{"compound": "β-Si3N4", "space_group": "P63/m", "system": "Rh on Si's site, charge -2, spin 3/2, about Cs symmetry", "method": "PBEsol on HSE06 geometries", "integrated spin density summed over all N sites [electrons]": 0.92, "integrated spin density summed over all Rh sites [electrons]": 1.86, "integrated spin density summed over all Si sites [electrons]": 0.22}